Calculated properties

CCSD(T)//ωB97X-D3(BJ) gives the gas-phase ion-pair formation e⁻ + HfF4(NCMe) → HfF4⁻ + MeCN⁺ + e⁻ (NCMe: acetonitrile) (remark: not checked against measurements) a thermochemical threshold at 0 K of 12.55 eV. r2SCAN-D4//ωB97X-D3(BJ) predicts that the gas-phase dissociative electron attachment e⁻ + Sc(NMe2)2(OH) → Sc(NMe2)(OH) + NMe2⁻ (remark: not checked against measurements) has a thermochemical threshold at 0 K of 3.11 eV. B2GP-PLYP-D3(BJ)//ωB97X-D3(BJ) gives the gas-phase dissociative ionization e⁻ + Co(C2Me2)(CO)2(NO) → Co(C2Me2)(CO)(NO) + CO⁺ + 2 e⁻ (C2Me2: 2-butyne) (remark: not checked against measurements) a thermochemical threshold at 0 K of 15.00 eV. ωB97M-V//ωB97X-D3(BJ) predicts that the gas-phase dissociative ionization e⁻ + Mn(OH)(hfac) → Mn(OH) + hfac⁺ (rearranged) + 2 e⁻ (hfac: hexafluoroacetylacetonato) (remark: not checked against measurements) has a thermochemical threshold at 0 K of 14.71 eV. CCSD(T)//ωB97X-D3(BJ) predicts that the gas-phase dissociative electron attachment e⁻ + ZrCl2(OMe)2 → ZrCl(OMe)2⁻ + Cl (remark: not checked against measurements) has a thermochemical threshold at 0 K of 4.41 eV. B2GP-PLYP-D3(BJ)//ωB97X-D3(BJ) predicts that the gas-phase ion-pair formation e⁻ + SbCl2(NEt2) → SbCl(NEt2)⁺ + Cl⁻ + e⁻ (remark: not checked against measurements) has a thermochemical threshold at 0 K of 6.48 eV. CCSD(T)//ωB97X-D3(BJ) gives the gas-phase dissociative electron attachment e⁻ + CF3CHFCF3 → i-C3F7 + H⁻ (parent molecule: 1,1,1,2,3,3,3-heptafluoropropane) (remark: not checked against measurements) a thermochemical threshold at 0 K of 3.67 eV. CCSD(T)//ωB97X-D3(BJ) gives the gas-phase dissociative electron attachment e⁻ + S(OH)(OtBu) → S(OH) + OtBu⁻ (remark: not checked against measurements) a thermochemical threshold at 0 K of 0.98 eV. CCSD(T)//ωB97X-D3(BJ) predicts that the gas-phase dissociative electron attachment e⁻ + Ru(allyl)I(CO) → RuI(CO)⁻ + allyl (remark: not checked against measurements; some of this molecule's thresholds have a large triples correction) has a thermochemical threshold at 0 K of 0.86 eV. PBE0-D3(BJ)//ωB97X-D3(BJ) gives the gas-phase dissociative electron attachment e⁻ + ScH(NEtMe)2 → Sc(NEtMe)2 + H⁻ (remark: not checked against measurements) a thermochemical threshold at 0 K of 2.43 eV. PBE0-D3(BJ)//ωB97X-D3(BJ) gives the gas-phase dissociative ionization e⁻ + BMe2(SiMe3) → BMe(SiMe3) + CH3⁺ + 2 e⁻ (remark: not checked against measurements) a thermochemical threshold at 0 K of 14.12 eV. ωB97M-V//ωB97X-D3(BJ) gives the gas-phase dissociative ionization e⁻ + MoCl(NCMe)2 → MoCl(NCMe)⁺ + MeCN + 2 e⁻ (NCMe: acetonitrile) (remark: not checked against measurements; unsure, as CCSD(T) disagrees) a thermochemical threshold at 0 K of 8.41 eV. PBE0-D3(BJ)//ωB97X-D3(BJ) gives the gas-phase dissociative ionization e⁻ + Fe(dmbd)(CO)3 → Fe(CO)3⁺ + dmbd + 2 e⁻ (dmbd: 2,3-dimethylbutadiene) (remark: not checked against measurements) a thermochemical threshold at 0 K of 9.44 eV. ωB97M-V//ωB97X-D3(BJ) gives the gas-phase dissociative electron attachment e⁻ + SeH(NEt2) → SeH + NEt2⁻ (remark: not checked against measurements) a thermochemical threshold at 0 K of 1.29 eV. r2SCAN-D4//ωB97X-D3(BJ) predicts that the gas-phase dissociative electron attachment e⁻ + V(O)Et3 → VEt3⁻ (rearranged) + O (remark: not checked against measurements) has a thermochemical threshold at 0 K of 6.26 eV. r2SCAN-D4//ωB97X-D3(BJ) gives the gas-phase ion-pair formation e⁻ + VH(OEt)3 → V(OEt)3⁺ + H⁻ + e⁻ (remark: not checked against measurements) a thermochemical threshold at 0 K of 7.69 eV.